Simulation summary

rev-vdW-DF2 predicts that the dissociation of adsorbed WH into adsorbed W and H on W(110) has a W-H distance in the transition state (breaking bond) of 2.26 Å, a magnitude of the transition state's imaginary frequency (rigid slab) of 409 cm-1, a net Bader charge on the adsorbate in the transition state of -0.48 e and a zero-point correction to the forward barrier of -0.06 eV.